Simulation summary

crystal  case  functional  remark  result
reaction Ti(N(CH3)2)2Cl2* → Ti(N(CH3)2)2Cl* + Cl* on Al-terminated γ-TiAl(110) precovered with 7.3 CH3 per nm²  1.37 nm² cell  harmonic transition-state theory on optB88-vdW//rev-vdW-DF2  the same calculation in rev-vdW-DF2 missed its lab check on clean surfaces' barriers; the barrier may be far too high, as the path may not begin at the reactant's lowest pose; the surface itself rearranges; counts from the reactant's rearranged layer; any barrier to entering the layer is left out; may be too fast, as any rise to the separated fragments isn't counted  log10(reaction probability per collision from the gas) at 300 °C, site blocking by the layer ignored -8.3
SiH$_{3}$Cl* dissociation into SiH$_{3}$* and Cl* on Si-terminated TaSi$_{2}$(10-12) with 6.5 preadsorbed I atoms per nm²  1.53 nm² cell  harmonic transition-state theory on optB88-vdW//rev-vdW-DF2  the same calculation in rev-vdW-DF2 missed its lab check on clean surfaces' barriers; the barrier may be far too high, as the path may not begin at the reactant's lowest pose; the surface itself rearranges; the search may have missed a lower arrangement of the layer  log10(reaction probability per collision from the gas) at 300 °C, site blocking by the layer ignored -18.3
*SiH$_{3}$N(CH$_{3}$)$_{2}$ decomposition to *N(CH$_{3}$)$_{2}$ + *SiH$_{3}$ over the Si-terminated (10-12) facet of NbSi$_{2}$ already covered by 9.1 Cl adatoms per nm²  1.53 nm² cell  harmonic transition-state theory on rev-vdW-DF2  this method missed its lab check on clean surfaces' barriers; the layer has a lower arrangement that the search missed; the surface itself rearranges; the layer rearranges into a higher form than its reference, and a lower one may exist; the search may have missed a lower arrangement of the layer; may include a further rebuilding of the surface; may be too fast, as any rise to the separated fragments isn't counted  log10(reaction probability per collision from the gas) at 300 °C, site blocking by the layer ignored -12.6
bond scission HCOOH(a) → COOH(a) + H(a) on Ru(10-15) with an ethylbenzene adlayer of 1.8 molecules/nm²  1.69 nm² cell, PhEt: ethylbenzene  harmonic transition-state theory on optB88-vdW//rev-vdW-DF2  the same calculation in rev-vdW-DF2 missed its lab check on clean surfaces' barriers; any barrier to entering the layer is left out; the saddle is mainly another motion than the bond's breaking  log10(reaction probability per collision from the gas) at 300 °C, site blocking by the layer ignored 0.0
step RuCl₄* → RuCl₃* + Cl* on I-precovered CsCl-type RuSi(110) (Ru/Si termination, 4.1 I nm⁻²)  0.97 nm² cell  harmonic transition-state theory on r2SCAN+rVV10//rev-vdW-DF2  the same calculation in rev-vdW-DF2 missed its lab check on clean surfaces' barriers; the saddle has no imaginary mode on a rigid slab; the layer rearranges into a higher form than its reference, and a lower one may exist; may be too fast, as any rise to the separated fragments isn't counted; may be bound too weakly, as this method favours another spin  log10(reaction probability per collision from the gas) at 300 °C, site blocking by the layer ignored 0.0
reaction Rh(acac)3* → Rh(acac)2* + acac* on Rh(111) precovered with 3.2 C$_{2}$H$_{5}$ per nm²  1.57 nm² cell, acac: acetylacetonate  harmonic transition-state theory on RPBE//rev-vdW-DF2  any barrier to entering the layer is left out; DFT didn't follow the whole path; may be too fast, as any rise to the separated fragments isn't counted  log10(reaction probability per collision from the gas) at 300 °C, site blocking by the layer ignored -54.9
the reaction MoCl4* → MoCl3* + Cl* on Si-terminated tetragonal MoSi2(112) precovered with 5.6 I per nm²  1.24 nm² cell  harmonic transition-state theory on r2SCAN+rVV10//rev-vdW-DF2  the same calculation in rev-vdW-DF2 missed its lab check on clean surfaces' barriers; the barrier may be too high, as the path starts above the reactants' lowest state; the saddle has no imaginary mode on a rigid slab; the surface itself rearranges; the layer rearranges into a higher form than its reference, and a lower one may exist; the search may have missed a lower arrangement of the layer; may be too fast, as any rise to the separated fragments isn't counted  log10(reaction probability per collision from the gas) at 300 °C, site blocking by the layer ignored -8.9
splitting of adsorbed RuCl₂(CO)₃ into adsorbed RuCl(CO)₃ and one chlorine adatom on Al-terminated RuAl(100) with aluminum predeposited at an areal density of 14.9 atoms/nm²  1.07 nm² cell  harmonic transition-state theory on r2SCAN+rVV10//rev-vdW-DF2  the same calculation in rev-vdW-DF2 missed its lab check on clean surfaces' barriers; the layer is metastable; a lower path, on which other bonds change too, may exist; may be too fast, as any rise to the separated fragments isn't counted  log₁₀ of the surface reaction probability per collision from the gas phase at 300 °C 0.0
reaction Al(N(CH$_{3}$)$_{2}$)3* → Al(N(CH$_{3}$)$_{2}$)2* + N(CH$_{3}$)$_{2}$* on Al/Ni-terminated NiAl(110) precovered with 6.1 Cl per nm²  1.64 nm² cell  harmonic transition-state theory on RPBE//rev-vdW-DF2  the layer rearranges into a higher form than its reference, and a lower one may exist; the search may have missed a lower arrangement of the layer; may be too fast, as any rise to the separated fragments isn't counted  log10(reaction probability per collision from the gas) at 300 °C, site blocking by the layer ignored -16.5
decomposition of surface-bound MoO$_{2}$F$_{2}$ to surface-bound MoO$_{2}$F and F on Mo(110) with 10.7 coadsorbed NH per nm²  1.12 nm² cell  harmonic transition-state theory on optB88-vdW//rev-vdW-DF2  the same calculation in rev-vdW-DF2 missed its lab check on clean surfaces' barriers; the barrier may be too high, as the path starts above the reactants' lowest state; the layer rearranges into a higher form than its reference, and a lower one may exist; may be too fast, as any rise to the separated fragments isn't counted  log10(reaction probability per collision from the gas) at 300 °C, site blocking by the layer ignored 0.0
reaction Ir(MeCp)(cod)* → Ir(cod)* + (MeCp)* on Ir(111) precovered with 5.0 O per nm²  1.61 nm² cell, cod: 1,5-cyclooctadiene  harmonic transition-state theory on rev-vdW-DF2  this method missed its lab check on clean surfaces' barriers; the barrier may be too high, as the path starts above the reactants' lowest state; any barrier to entering the layer is left out; the saddle is mainly another motion than the bond's breaking; may be too fast, as any rise to the separated fragments isn't counted  log10(reaction probability per collision from the gas) at 300 °C, site blocking by the layer ignored -1.2
splitting of adsorbed AlCl₃ into adsorbed AlCl₂ and one chlorine adatom on the Al-terminated (001) face of theta-phase CuAl₂ precovered with iodine at an areal density of 6.8 atoms/nm²  1.46 nm² cell  harmonic transition-state theory on rev-vdW-DF2  this method missed its lab check on clean surfaces' barriers; the saddle has no imaginary mode on a rigid slab; the surface itself rearranges; the layer rearranges into a higher form than its reference, and a lower one may exist; any barrier to entering the layer is left out; may be too fast, as any rise to the separated fragments isn't counted  log10(reaction probability per collision from the gas) at 300 °C, site blocking by the layer ignored -7.3